Computed values

We ran an optimally tuned hybrid (PBE-based, with a spin-orbit correction) on β-zinc tetraborate and found that its computed direct–fundamental bandgap difference (optimally tuned hybrid functional) is 0.20 eV.
We ran an optimally tuned hybrid (PBE-based, with a spin-orbit correction) on NaGe2N3 (Cmc21) and found that its computed direct–fundamental bandgap difference (optimally tuned hybrid functional) is 0.13 eV.